DFT results

With r2SCAN, we obtain for ZrTaPt2Zn2 (Pmmn) a magnetic moment per atom of 0.0 Bohr magnetons per atom.
With r2SCAN, we obtain for LiBe2BO4 (I-42m) a magnetic moment per atom of 0.0 Bohr magnetons per atom.
Calculations on ordered Cd₀.₅Zn₀.₅S (R3m) with HSE06+D3 yield a magnetic moment per atom of 0.0 Bohr magnetons per atom.
With r2SCAN+rVV10, we obtain for GeSbS (P222₁) a magnetic moment per atom of 0.0 Bohr magnetons per atom.
Calculations on Ta₉Ir₈AuGa₂Ge₇ (I-4m2) with r2SCAN yield a magnetic moment per atom of 0.0 Bohr magnetons per atom.
With HSE06, we obtain for LaYNb₂O₂N₄ (Pmc2₁) a magnetic moment per atom of 0.0 Bohr magnetons per atom.
Calculations on Cs3CuSiPoTe3 (P212121) with HSE06 yield a magnetic moment per atom of 0.0 Bohr magnetons per atom.
With r2SCAN, we obtain for BeV₄Se₇S (R3m) a magnetic moment per atom of 0.5 Bohr magnetons per atom.
With r2SCAN, we obtain for Pt2TiO6 (P42/mnm) a magnetic moment per atom of 0.0 Bohr magnetons per atom.
With r2SCAN, we obtain for NbIn₇S₂ (P-3m1) a magnetic moment per atom of 0.0 Bohr magnetons per atom.
Calculations on CaRh₂Si₂ (I4/mmm) with PBEsol yield a magnetic moment per atom of 0.0 Bohr magnetons per atom.
Calculations on GaMo4Se4S4 (F-43m) with r2SCAN (remark: the magnetic order is undecided) yield a magnetic moment per atom of 0.1 Bohr magnetons per atom.
Calculations on CaSiAs₂ (I-42d) with r2SCAN yield a magnetic moment per atom of 0.0 Bohr magnetons per atom.
With HSE06, we obtain for half-Heusler ScPtSb a magnetic moment per atom of 0.0 Bohr magnetons per atom.
Calculations on cubic Laves phase TaBe₂ with PBEsol yield a magnetic moment per atom of 0.0 Bohr magnetons per atom.
Calculations on ZrNH (F-43m) with r2SCAN yield a magnetic moment per atom of 0.0 Bohr magnetons per atom.
With r2SCAN, we obtain for TiMn₂B₄ (Immm) a magnetic moment per atom of 0.7 Bohr magnetons per atom.
With optB86b-vdW, we obtain for Tl₂In (P6₃/mmc) a magnetic moment per atom of 0.0 Bohr magnetons per atom.
Calculations on PoO₂ (Fm-3m) with r2SCAN yield a magnetic moment per atom of 0.0 Bohr magnetons per atom.
Calculations on Bi₂MgO₂F₄ (P2₁/c) with HSE06 yield a magnetic moment per atom of 0.0 Bohr magnetons per atom.
Calculations on RbBa₃O₂ (Cmcm) with r2SCAN yield a magnetic moment per atom of 0.0 Bohr magnetons per atom.
Calculations on Al2GeSe (P-4m2) with r2SCAN+rVV10 yield a magnetic moment per atom of 0.0 Bohr magnetons per atom.
With HSE06, we obtain for CsInWO₄BrCl (C2/m) a magnetic moment per atom of 0.0 Bohr magnetons per atom.
With r2SCAN, we obtain for AgVWO6 (Cc) a magnetic moment per atom of 0.0 Bohr magnetons per atom.
With r2SCAN+rVV10, we obtain for Tl₃GeTe₃ (R-3) a magnetic moment per atom of 0.0 Bohr magnetons per atom.
Calculations on Cd₂InSbS₂ (Imm2) with HSE06 yield a magnetic moment per atom of 0.0 Bohr magnetons per atom.
Calculations on ZrSi₂O₆ (P-31m) with r2SCAN yield a magnetic moment per atom of 0.0 Bohr magnetons per atom.
With r2SCAN, we obtain for rhombohedral PbZrO₃ (R3c) a magnetic moment per atom of 0.0 Bohr magnetons per atom.
With r2SCAN+rVV10, we obtain for InGa₂P₃ (P3m1) a magnetic moment per atom of 0.0 Bohr magnetons per atom.
With r2SCAN+U, we obtain for NiGeO₃ (R-3) a magnetic moment per atom of 0.0 Bohr magnetons per atom.
With r2SCAN, we obtain for AmO (Fm-3m) (remark: the magnetic order is undecided) a magnetic moment per atom of 0.0 Bohr magnetons per atom.
Calculations on Li₃SbSe₃ (Pna2₁) with r2SCAN+rVV10 yield a magnetic moment per atom of 0.0 Bohr magnetons per atom.